Sc<sub>3</sub>In<sub>3</sub>Ga<sub>2</sub>N<sub>8</sub> (P2/m, No. 10), -2.4% isotropic strain within the (010) plane | DFT-r2SCAN | calculated bandgap energy: 1.8 eV
Ag3NbSe2Te2 (Cmm2) | DFT-HSE06 | calculated bandgap energy: 1.8 eV
InAlPSb (Pmm2, No. 25), -3% (001) biaxial strain, out-of-plane dimension fixed | r2SCAN0 | calculated bandgap energy: 1.7 eV
In<sub>2</sub>Ga<sub>2</sub>PNAs<sub>2</sub> (Pm, No. 6) | PBEsol+D3(BJ) | calculated bandgap energy: 0.0 eV